La2Pd2O5 [P42/m] by HSE06 -> total magnetic moment per atom 0.00 μB/atom
tetragonal Cs<sub>2</sub>LiCu<sub>5</sub>Se<sub>6</sub> [P4<sub>2</sub>/nnm, tetragonal] by PBEsol -> total magnetic moment per atom 0.00 μB/atom
TiNbN2 [R-3m] by r2SCAN -> total magnetic moment per atom 0.00 μB/atom
rhombohedral Ti<sub>6</sub>MnFe<sub>14</sub>Si<sub>7</sub> [R-3, rhombohedral] by r2SCAN -> total magnetic moment per atom 0.11 μB/atom
orthorhombic Ge<sub>9</sub>Te [Cmc2<sub>1</sub>, orthorhombic] by rev-vdW-DF2 -> total magnetic moment per atom 0.00 μB/atom
tetragonal Ag<sub>2</sub>InGaTe<sub>4</sub> [I-4, tetragonal] by r2SCAN -> total magnetic moment per atom 0.00 μB/atom
monoclinic TlPbCuSiO<sub>4</sub> [P2<sub>1</sub>/c, monoclinic] by r2SCAN+U -> total magnetic moment per atom 0.00 μB/atom
Y2Cu9Zn8 [R-3m] by r2SCAN -> total magnetic moment per atom 0.00 μB/atom
Bi2Sn2O7 [I-42d] by SCAN -> total magnetic moment per atom 0.00 μB/atom
Cu4TiSe4 [P-43m] by HSE06 -> total magnetic moment per atom 0.00 μB/atom
Sn2Sb2Te2S3 [P-3m1] by HSE06+D3 -> total magnetic moment per atom 0.00 μB/atom
orthorhombic HfIr [Cmcm, orthorhombic] by r2SCAN -> total magnetic moment per atom 0.00 μB/atom